Q: What does OFR2 give for Al incorporated on the Zn sublattice in tetragonal ZnNi₂V (space group No. 123) (substitution level 1/8)?
A: The electronic density of states near the Fermi level (within about 0.4 eV) is 0.721 states/eV per atom.